formula & case & functional & remark & maximum total electron ionization cross section σ_max [Å²] & peak position of the electron-impact ionization cross section [eV] \\
\hline
gaseous NbCl5(NH3) & name: amminepentachloroniobium & binary-encounter-Bethe (BEB) theory on G0W0 levels//ωB97X-D3(BJ) & not checked against measurements & 25.3 & 69 \\